First-principles data

Compound & System & Theory & H-I distance (forming bond) [Å] & H-I Mayer bond order (forming bond) \\
\hline
the transition state of the gas-phase protolysis TaClI4 + HCl → TaCl2I3 + HI & singlet path & ωB97X-D3(BJ) & 1.82 & 0.56 \\